Computed values

* K2OsCl5Br in I4mm, no. 107: DFT-PBE formation energy -1.17 eV per atom